Computed values

gaseous InOF, name: fluorooxoindium | ωB97M-V//ωB97X-D3(BJ) | In(5s) character of the attached electron's orbital at the anion's equilibrium geometry: 53 % | In(5p) character of the attached electron's orbital at the anion's equilibrium geometry: 18 % | O(2p) character of the attached electron's orbital at the anion's equilibrium geometry: 12 % | F(2p) character of the attached electron's orbital at the anion's equilibrium geometry: 10 % | proportion of the additional electron's orbital in the relaxed negative ion not described by the free atoms' occupied shells: 7 % | RMS radius of the excess-electron orbital in the relaxed anion: 1.9 angstrom